{"formula": "underdense amorphous InGaZnO4 of density 5.24 g/cm³", "case": "O atom (bonded to 1 Ga and 2 Zn; 3.43 Å from the defect) at an O vacancy (charge 0; the missing O was bonded to 1 In and 3 Zn; nearest metals Zn at 1.8 Å, In at 1.9 Å, Zn at 2.3 Å and Zn at 2.7 Å)", "xc": "r²SCAN", "remark": "such values missed their lab check; a learned potential made the glass", "¹⁷O quadrupolar coupling constant C_Q [MHz]": 5.14, "electric field gradient asymmetry parameter": 0.42}